Calculated properties

Within GGA-PBE, trigonal GeO<sub>8</sub>Si<sub>3</sub> in P3, trigonal is found to have a m<sub>e</sub>* of 0.64 m₀.
Within GGA-PBEsol, monoclinic Mg<sub>3</sub>CdZn<sub>4</sub>O<sub>8</sub> (magnesium cadmium zinc oxide) in Pm, monoclinic (+3% [001]/[010] shear strain) (remark: doubtful: the differences between the cells may be largely numerical noise or rounding) is found to have a m<sub>e</sub>* of 0.21 m₀.
monoclinic Al<sub>2</sub>As<sub>3</sub>GaIn<sub>3</sub>P<sub>3</sub> in Cm, monoclinic (under uniaxial strain of -3% in the [001] direction, other dimensions fixed) was studied in GGA-PBEsol, where its m<sub>e</sub>* equals 0.09 m₀.
Experiment gives SZn (phase not stated) an electron mass of 0.28 m_e (at Γ). 10H-SZn was studied in PBEsol+D3(BJ), where its m<sub>e</sub>* equals 0.17 m₀.
rhombohedral AsB<sub>6</sub>N<sub>5</sub> in R32, rhombohedral was studied in GFN1-xTB (tight binding), where its m<sub>e</sub>* equals 1.01 m₀.
orthorhombic Al<sub>3</sub>As<sub>2</sub>P in Imm2, orthorhombic was studied in LDA (remark: doubtful), where its m<sub>e</sub>* equals 0.34 m₀.
hexagonal intermetallic Li<sub>3</sub>Bi in P6<sub>3</sub>/mmc, hexagonal (uniaxial strain ε = -1.6% along [0001]) was studied in GLLB-SC, where its m<sub>e</sub>* equals 0.30 m₀.
Within PBE+D3(BJ), trigonal Ga<sub>4</sub>SSe<sub>3</sub> in P3m1, trigonal (+2% biaxial strain in (0001), no Poisson relaxation) is found to have a m<sub>e</sub>* of 0.12 m₀.
tetragonal LiGaO<sub>2</sub> (lithium gallium oxide) in P4/mmm, tetragonal (under uniaxial strain of +1.6% in the [001] direction, other dimensions fixed) was studied in PW91, where its m<sub>e</sub>* equals 0.19 m₀.
Within GGA-PBEsol, BaAl2SnO6 in R32 (remark: doubtful: the gap is so narrow that the bands may be inverted) is found to have a m<sub>e</sub>* of 0.18 m₀.
monoclinic GeIn<sub>2</sub>O<sub>7</sub>Si in Cm, monoclinic (uniaxial strain ε = -1.5% along [100]) was studied in PBE+D3(BJ), where its m<sub>e</sub>* equals 0.30 m₀.
HfSiO4 in P-421m (on the lattice of HfTiO4) was studied in r²SCAN, where its m<sub>e</sub>* equals 0.60 m₀.